First-principles data

Crystal & Space group & Case & Method & Remark & Result \\
\hline
Co$_2$SrGeN (100) surface & Cmcm & 7.8 Å thick film & DFT-r2SCAN & - & density of states N(E) averaged over approximately E$_F$ ± 0.2 eV 0.723 states/eV per atom \\
Cu$_3$Mg$_4$Ge & C2/m & - & DFT-PBEsol & - & density of states N(E) averaged over approximately E$_F$ ± 0.4 eV 0.289 states/eV per atom \\
Al$_2$CuO$_4$ & Fd$\bar{3}$m & Cl incorporated on the O sublattice, 1 out of 16 & HSEsol & - & total spin moment per cell 3 μ_B; maximum site-projected spin moment 0.795 μ_B \\
Hg$_2$CdSSe$_2$ (100) surface & Cmc2$_1$ & 19.2 Å thick film & Stillinger-Weber (force field) & - & γ$_{surf}$ 0.5 J m-2 \\
Ni$_3$Nb & P6$_3$/mmc & - & DFT-r2SCAN & - & C33 399.0 GPa; C44 71.78 GPa; polycrystalline Poisson's ratio ν (Hill average) 0.311; longitudinal sound velocity v$_l$ (polycrystalline) 6.262 km/s; polycrystalline transverse sound velocity 3.278 km/s; Debye temperature (elastic) 476.4 K \\
V$_3$Ba$_2$O$_9$ & P2$_1$ & W incorporated on the vanadium sublattice (site 2 of 3), 1 out of 6 & DFT-r2SCAN & doubtful & substitution energy 1.2 eV \\
Pd3In2As & Cmc21 & (100) surface, 5.8 Å film & DFT-PBEsol & - & mean nearest-neighbor separation 2.534 Å; shortest nearest-neighbor distance 2.448 Å \\
Fe4Co3NiPt4 & Imm2 & - & DFT-PBEsol & - & density of states N(E) averaged over approximately E$_F$ ± 0.4 eV 0.706 states/eV per atom; spin polarisation near the Fermi level -41.30 %; maximum site-projected spin moment 2.877 μ_B; ΔE$_{mix}$ vs. P63/mmc FeCoPt and P63/mmc FeNiPt -0.682 meV atom⁻¹ \\
Pt$_3$Sc$_2$Mg$_2$ (10$\bar{1}$1) surface & R$\bar{3}$m & 11.6 Å thick film & DFT-r2SCAN & - & density of states N(E) averaged over approximately E$_F$ ± 0.2 eV 0.494 states/eV per atom \\
Zr$_2$S$_3$ & C2/m & neutral Zr-site vacancy (site 1 of 3), 30-atom host supercell, S-rich regime & r2SCAN+D3(BJ)-ATM & - & defect formation enthalpy ΔH$_f$ -1.8 eV \\
Nb$_2$Ta (001) surface & I4/mmm & 14.8 Å thick film & MS-PBEl & - & density of states N(E) averaged over approximately E$_F$ ± 0.2 eV 1.084 states/eV per atom \\
Ti2FeIn & P4/mmm & (110) surface, 8.2 Å film & SevenNet-0 (machine-learned potential) & - & γ$_{surf}$ 1.5 J m-2 \\
ScYO$_2$ & R$\bar{3}$m & - & r2SCAN+D3(BJ)-ATM & doubtful: it includes the strain energy of another functional's geometry & formation energy from the elements -3.2 eV/atom \\
Mo$_2$Ta$_2$C$_3$ (010) surface & C2/m & 7.7 Å thick film & PET-OMat-S (machine-learned potential) & - & γ$_{surf}$ 2.8 J m-2 \\
GaTi$_4$C$_2$Se & P$\bar{6}$m2 & Nb incorporated on the Ti sublattice (site 2 of 2), 1 out of 16 & mBEEF & - & density of states N(E) averaged over approximately E$_F$ ± 0.4 eV 0.324 states/eV per atom \\
Al$_6$IrSi$_2$ (10$\bar{1}$0) surface & P$\bar{6}$2m & 11.5 Å thick film & mBEEF & - & density of states N(E) averaged over approximately E$_F$ ± 0.2 eV 0.247 states/eV per atom \\